Simulation summary

According to PBEsol, Pd$_2$Co (Immm, orthorhombic) (90° spin spiral) has a ⟨d$_{NN}$⟩ of 2.620 Å.
According to PBEsol, Ti2Mo5Co (Pmmm) has a lattice parameter along the a axis of 3.112 Å, a unit-cell edge length b of 4.368 Å, a c-axis lattice parameter of 8.634 Å, a ρ$_{calc}$ of 8.977 g/cm^3, a ⟨d$_{NN}$⟩ of 2.617 Å and a smallest first-neighbour distance of cobalt of 2.590 Å.
At the r2SCAN+rVV10 level, MoTaTe$_4$ (Amm2, orthorhombic) shows a N(E) within ~0.2 eV of E$_F$ of 0.526 states/eV per atom.
According to PBEsol, Ni3Cu5 (P4mm) has a mean atomic volume of 11.0 Å³/atom.
According to r2SCAN, Sc4PtNi2Al (R-3m) has a N(E) within ~0.2 eV of E$_F$ of 0.614 states/eV per atom, an arithmetic mean of the Voigt and Reuss shear moduli of 41.03 GPa, a Young's modulus (Voigt–Reuss–Hill average) of 109.6 GPa, an elastic tensor component C$_{11}$ of 172.0 GPa, an elastic tensor component C$_{12}$ of 91.04 GPa and an elastic tensor component C$_{13}$ of 77.09 GPa.
At the OFR2 level, RhNiZnGa (F-43m) (+1.2% biaxial strain in the (110) plane) shows a computed bandgap energy of 0.00 eV.
According to MS1, SnMgPb$_3$Se$_5$ (R$\bar{3}$m, rhombohedral) (R$\bar{3}$m-ordered, unlike-pair fraction 33%) (remark: doubtful: it includes the strain energy of another functional's geometry) has an energy relative to the ordered R3m structure of 0.078 meV atom⁻¹.
At the PET-MAD-S 1.6 (machine-learned potential) level, Cu$_2$WTi$_3$ (P4/mmm, tetragonal) shows an arithmetic mean of the Voigt and Reuss shear moduli of 36.91 GPa, a Young's modulus (Voigt–Reuss–Hill average) of 101.5 GPa, an elastic tensor component C$_{11}$ of 164.7 GPa, an elastic tensor component C$_{12}$ of 137.5 GPa, an elastic tensor component C$_{13}$ of 117.6 GPa and an elastic tensor component C$_{33}$ of 150.1 GPa.
At the PBEsol level, CuCsSe (P6$_3$/mmc, hexagonal) shows a ΔH$_f$ of -0.65 eV/atom.
At the OFR2 level, FeHf$_5$ (C2/m, monoclinic) ([001] axis strained by +1.5%, remaining dimensions unchanged) shows a N(E) within ~0.2 eV of E$_F$ of 1.048 states/eV per atom.
At the PBEsol level, Zn$_2$SSe (P3m1, trigonal) shows a Debye temperature from elastic constants of 305.0 K.
At the r2SCAN+SOC level, CoZrGe (Pnma, orthorhombic) (-0.5% equibiaxial strain in (001)) shows a N(E) within ~0.4 eV of E$_F$ of 0.666 states/eV per atom.